crystal; space group; system; theory; remark; result
WMoO₆; Fm3̄m; (001) in-plane biaxial strain of +2.4%; HSE06@PBE; doubtful: the smearing may have much effect on the result; calculated min. direct gap 1.599 eV
Mn₂CrSO₇; P2₁; -; PBE+U; -; largest local magnetic moment (spin contribution) 4.610 μ_B